Simulation summary

* fluorine-terminated wurtzite ZnO(0001) with 5.6 F/nm² in bridging sites, after HF adsorption at 7.4 molecules/nm², cell area 1.08 nm²: RPBE//r2SCAN+rVV10 (remark: a rebuilt layer, which a real surface needn't reach; the polar slab has an unscreened field) shift of the vacuum level from the unmodified surface, relative to the potential deep in the slab -0.31 eV
* SiCO glass without hydrogen (carbon content 9 at.%, represented by Si42C10O64), one CO2 molecule, bottleneck of one cell, ring = 9 Si + 9 O, d(bottleneck center–nearest atom) = 2.43 Å in the unperturbed host, guest–host d_min = 2.52 Å for C···O: r2SCAN+rVV10 (remark: the glass is a bond-switching model; for the intact gas, which may also react with the glass) length of the activated jump 5.8 Å, maximum net displacement of a glass atom in the jump over the barrier 0.2 Å, single-jump E_a from the less stable side (coarser settings) 0.33 eV, energy barrier for that single jump from its lower-energy side at coarser settings 0.61 eV
* SnCl⁻ + H dissociation channel of electron attachment to an isolated SnHCl molecule: CCSD(T)//ωB97X-D3(BJ) (remark: not checked against measurements) thermodynamic threshold energy at 0 K 1.15 eV
* interstitial H in a non-crystalline In-Ga-Zn mixed oxide (In:Ga:Zn = 2:1:1 by moles of metal), structure 1, 171 atoms per cell: r2SCAN (remark: a learned potential made the glass; the activation energy is too high, to judge by measurements) E_m (long-range, from the deepest site), q = +1 1.18 eV